Computed values

When VHfTaC3 [I4mm] is calculated with SevenNet-l3i5 (machine-learned potential), the shear modulus (Hill average) is 168.9 GPa, the Young's modulus (Hill average) is 424.3 GPa, the elastic constant C11 is 514.5 GPa, the elastic constant C12 is 236.3 GPa, the elastic constant C13 is 112.6 GPa and the elastic constant C33 is 653.6 GPa.
We ran MACE-MPA-0 (machine-learned potential) on HfAgZn [P-62m] and found that its shear modulus (Hill average) is 41.54 GPa, its Young's modulus (Hill average) is 110.8 GPa, its elastic constant C11 is 180.1 GPa, its elastic constant C12 is 89.41 GPa, its elastic constant C13 is 83.90 GPa and its elastic constant C33 is 135.1 GPa.
We ran revPBE0 on Cs2MgBrCl3 [Immm] and found that its shear modulus (Hill average) is 7.34 GPa, its Young's modulus (Hill average) is 18.73 GPa, its highest zone-centre vibration of the computed cell is 264.9 cm⁻¹, its energy of mixing from Cs2MgCl4 and Cs2MgBr4 in the I4/mmm structure is 13.99 meV/atom, its Poisson's ratio (Hill average) is 0.277 and its longitudinal speed of sound in a polycrystal is 2.728 km/s.
When ScAsTe [Pnma] is calculated with MACE-MPA-0 (machine-learned potential), the shear modulus (Hill average) is 36.14 GPa, the Young's modulus (Hill average) is 89.72 GPa, the Poisson's ratio (Hill average) is 0.241, the longitudinal speed of sound in a polycrystal is 4.193 km/s, the transverse speed of sound in a polycrystal is 2.449 km/s and the elastic Debye temperature is 285.4 K.
When Ge5Si [C2/m] is calculated with PET-OMAD-S (machine-learned potential), the shear modulus (Hill average) is 41.34 GPa, the Young's modulus (Hill average) is 103.2 GPa, the Poisson's ratio (Hill average) is 0.248, the Vickers hardness (empirical estimate) is 6.242 GPa, the longitudinal speed of sound in a polycrystal is 5.033 km/s and the transverse speed of sound in a polycrystal is 2.913 km/s.
When Zr4Ir4FeCoNi2Al4 [I-42m] is calculated with PET-OMat-S (machine-learned potential), the shear modulus (Hill average) is 49.66 GPa, the Young's modulus (Hill average) is 136.3 GPa, the highest zone-centre vibration of the computed cell is 320.7 cm⁻¹, the energy of mixing from Zr2Ir2CoNiAl2 and Zr2Ir2FeNiAl2 in the P-4m2 structure is 0.898 meV/atom, the Poisson's ratio (Hill average) is 0.373 and the longitudinal speed of sound in a polycrystal is 4.938 km/s.
When ZnGeWO6 [P-31c] is calculated with PBEsol, the shear modulus (Hill average) is 101.3 GPa, the Young's modulus (Hill average) is 263.1 GPa, the elastic constant C11 is 345.9 GPa, the elastic constant C12 is 173.2 GPa, the elastic constant C13 is 147.6 GPa and the elastic constant C33 is 328.9 GPa.
We ran HSE06 on zinc-blende BePo and found that its shear modulus (Hill average) is 35.74 GPa, its Young's modulus (Hill average) is 87.28 GPa, its elastic constant C11 is 87.09 GPa, its elastic constant C12 is 34.67 GPa, its elastic constant C44 is 43.99 GPa and its Poisson's ratio (Hill average) is 0.221.
When Ba5Se4Te [Immm] is calculated with PET-OMAD-S (machine-learned potential), the shear modulus (Hill average) is 19.41 GPa, the Young's modulus (Hill average) is 49.39 GPa, the Poisson's ratio (Hill average) is 0.272, the longitudinal speed of sound in a polycrystal is 3.478 km/s, the transverse speed of sound in a polycrystal is 1.946 km/s and the elastic Debye temperature is 194.2 K.
We ran PET-OMat-S (machine-learned potential) on Mn2PtNi6 [C2/m] and found that its shear modulus (Hill average) is 95.78 GPa, its Young's modulus (Hill average) is 244.3 GPa, its highest zone-centre vibration of the computed cell is 315.9 cm⁻¹, its Poisson's ratio (Hill average) is 0.275, its longitudinal speed of sound in a polycrystal is 5.346 km/s and its transverse speed of sound in a polycrystal is 2.977 km/s.
When ZrPt4Pd [Cmcm] is calculated with PET-OMAD-S (machine-learned potential), the shear modulus (Hill average) is 86.23 GPa, the Young's modulus (Hill average) is 229.0 GPa, the Poisson's ratio (Hill average) is 0.328, the longitudinal speed of sound in a polycrystal is 4.399 km/s, the transverse speed of sound in a polycrystal is 2.226 km/s and the elastic Debye temperature is 297.6 K.
When Mo3CrC4 [Imm2] is calculated with MACE-MPA-0 (machine-learned potential), the shear modulus (Hill average) is 141.9 GPa, the Young's modulus (Hill average) is 373.7 GPa, the Poisson's ratio (Hill average) is 0.317, the longitudinal speed of sound in a polycrystal is 8.058 km/s, the transverse speed of sound in a polycrystal is 4.175 km/s and the elastic Debye temperature is 648.2 K.
When Sc4Hf3Zr3Co4 [P-1] is calculated with PET-OMat-S (machine-learned potential), the shear modulus (Hill average) is 32.42 GPa, the Young's modulus (Hill average) is 86.67 GPa, the highest zone-centre vibration of the computed cell is 200.9 cm⁻¹, the energy of mixing from Sc2Zr3Co2 and Sc2Hf3Co2 in the C2/m structure is 1.271 meV/atom, the Poisson's ratio (Hill average) is 0.337 and the longitudinal speed of sound in a polycrystal is 4.198 km/s.
When ordered In0.6Ga0.4Te [C2/m] is calculated with PET-MAD-S 1.6 (machine-learned potential), the shear modulus (Hill average) is 19.98 GPa, the Young's modulus (Hill average) is 51.34 GPa and the Poisson's ratio (Hill average) is 0.285.
When Ti2VC3 [I4/mmm] is calculated with PET-OMat-S (machine-learned potential), the shear modulus (Hill average) is 181.8 GPa, the Young's modulus (Hill average) is 442.0 GPa, the elastic constant C11 is 492.3 GPa, the elastic constant C12 is 162.1 GPa, the elastic constant C13 is 119.6 GPa and the elastic constant C33 is 543.5 GPa.
We ran PBEsol on Sr2In3GaO8 [R-3m] and found that its shear modulus (Hill average) is 30.98 GPa, its Young's modulus (Hill average) is 85.97 GPa, its highest zone-centre vibration of the computed cell is 602.6 cm⁻¹, its energy of mixing from SrIn2O4 and SrGa2O4 in the Fd-3m structure is 6.294 meV/atom, its Poisson's ratio (Hill average) is 0.388 and its longitudinal speed of sound in a polycrystal is 5.341 km/s.
We ran vdW-DF2 on Sr2Ba3CaN2Sb2 [Fmmm] and found that its shear modulus (Hill average) is 30.02 GPa, its Young's modulus (Hill average) is 72.14 GPa, its energy of mixing from SrCa2NSb and SrBa2NSb in the P4/mmm structure is 20.87 meV/atom, its Poisson's ratio (Hill average) is 0.201, its longitudinal speed of sound in a polycrystal is 4.145 km/s and its transverse speed of sound in a polycrystal is 2.535 km/s.
When MgRuGa [I4mm] is calculated with PET-MAD-S 1.6 (machine-learned potential), the shear modulus (Hill average) is 64.95 GPa, the Young's modulus (Hill average) is 154.2 GPa, the elastic constant C11 is 182.0 GPa, the elastic constant C12 is 72.05 GPa, the elastic constant C13 is 44.26 GPa and the elastic constant C33 is 98.41 GPa.
When SrZnO2 [P3121] is calculated with rigid-ion Morse (force field), the shear modulus (Hill average) is 25.77 GPa, the Young's modulus (Hill average) is 70.34 GPa, the elastic constant C11 is 131.8 GPa, the elastic constant C12 is 82.44 GPa, the elastic constant C13 is 64.49 GPa and the elastic constant C33 is 104.6 GPa.
When LiMg3Rh4Zn4 [Cm] is calculated with PET-MAD-S 1.6 (machine-learned potential), the shear modulus (Hill average) is 50.76 GPa, the Young's modulus (Hill average) is 132.0 GPa, the highest zone-centre vibration of the computed cell is 408.3 cm⁻¹, the energy of mixing from MgRhZn and LiRhZn in the Amm2 structure is 16.06 meV/atom, the Poisson's ratio (Hill average) is 0.300 and the longitudinal speed of sound in a polycrystal is 4.925 km/s.
We ran PET-OMat-S (machine-learned potential) on Hf3NbC2Si2 [P3m1] and found that its shear modulus (Hill average) is 101.4 GPa, its Young's modulus (Hill average) is 253.8 GPa, its elastic constant C11 is 269.1 GPa, its elastic constant C12 is 101.2 GPa, its elastic constant C13 is 121.0 GPa and its elastic constant C33 is 317.9 GPa.
We ran PET-OMat-S (machine-learned potential) on Fe6Cr2MoMn3 [Immm] and found that its shear modulus (Hill average) is 71.84 GPa, its Young's modulus (Hill average) is 187.4 GPa, its highest zone-centre vibration of the computed cell is 296.7 cm⁻¹, its energy of mixing from Fe2CrMn and Fe2MoMn in the Fm-3m structure is 10.89 meV/atom, its Poisson's ratio (Hill average) is 0.304 and its longitudinal speed of sound in a polycrystal is 5.553 km/s.
When TiNi4Al5 [P4/mmm] is calculated with PET-OMat-S (machine-learned potential), the shear modulus (Hill average) is 75.03 GPa, the Young's modulus (Hill average) is 191.9 GPa, the elastic constant C11 is 201.7 GPa, the elastic constant C12 is 106.3 GPa, the elastic constant C13 is 122.8 GPa and the elastic constant C33 is 193.7 GPa.
When La2ScInO6 [P21/c] is calculated with MACE-MPA-0 (machine-learned potential), the shear modulus (Hill average) is 66.85 GPa, the Young's modulus (Hill average) is 174.4 GPa, the Poisson's ratio (Hill average) is 0.304, the longitudinal speed of sound in a polycrystal is 6.126 km/s, the transverse speed of sound in a polycrystal is 3.248 km/s and the elastic Debye temperature is 448.6 K.
We ran MACE-MPA-0 (machine-learned potential) on Sr2ScO3Cl [P4/nmm] and found that its shear modulus (Hill average) is 40.79 GPa, its Young's modulus (Hill average) is 102.9 GPa, its elastic constant C11 is 139.8 GPa, its elastic constant C12 is 61.40 GPa, its elastic constant C13 is 39.49 GPa and its elastic constant C33 is 102.5 GPa.
When HfZr2TiN4 [P4mm] is calculated with PET-OMat-S (machine-learned potential), the shear modulus (Hill average) is 136.2 GPa, the Young's modulus (Hill average) is 344.6 GPa, the elastic constant C11 is 425.5 GPa, the elastic constant C12 is 198.8 GPa, the elastic constant C13 is 115.7 GPa and the elastic constant C33 is 485.3 GPa.
We ran SevenNet-l3i5 (machine-learned potential) on Ga2GeBi [I-42d] and found that its shear modulus (Hill average) is 15.45 GPa, its Young's modulus (Hill average) is 42.23 GPa, its elastic constant C11 is 68.53 GPa, its elastic constant C12 is 45.70 GPa, its elastic constant C13 is 45.25 GPa and its elastic constant C33 is 65.66 GPa.
When Au5Ag4Zn [P4/mmm] is calculated with SevenNet-0 (machine-learned potential), the shear modulus (Hill average) is 9.69 GPa, the Young's modulus (Hill average) is 28.21 GPa, the elastic constant C11 is 114.3 GPa, the elastic constant C12 is 101.1 GPa, the elastic constant C13 is 99.79 GPa and the elastic constant C33 is 121.5 GPa.
We ran MACE-MPA-0 (machine-learned potential) on YSn [P21/m] and found that its shear modulus (Hill average) is 39.18 GPa, its Young's modulus (Hill average) is 97.65 GPa, its Poisson's ratio (Hill average) is 0.246, its longitudinal speed of sound in a polycrystal is 4.320 km/s, its transverse speed of sound in a polycrystal is 2.507 km/s and its elastic Debye temperature is 273.9 K.
We ran PET-MAD-S 1.6 (machine-learned potential) on BeZn3S4 [P-43m] and found that its shear modulus (Hill average) is 42.43 GPa, its Young's modulus (Hill average) is 108.0 GPa, its elastic constant C11 is 115.4 GPa, its elastic constant C12 is 61.07 GPa, its elastic constant C44 is 57.24 GPa and its highest zone-centre vibration of the computed cell is 509.9 cm⁻¹.
We ran PET-OMat-S (machine-learned potential) on La2Ni [C2/m] and found that its shear modulus (Hill average) is 10.39 GPa, its Young's modulus (Hill average) is 27.82 GPa, its Poisson's ratio (Hill average) is 0.339, its longitudinal speed of sound in a polycrystal is 2.516 km/s, its transverse speed of sound in a polycrystal is 1.243 km/s and its elastic Debye temperature is 137.3 K.
When Sc2MoMn [P4mm] is calculated with PET-OMat-S (machine-learned potential), the shear modulus (Hill average) is 46.75 GPa, the Young's modulus (Hill average) is 118.0 GPa, the elastic constant C11 is 204.3 GPa, the elastic constant C12 is 30.08 GPa, the elastic constant C13 is 56.32 GPa and the elastic constant C33 is 89.86 GPa.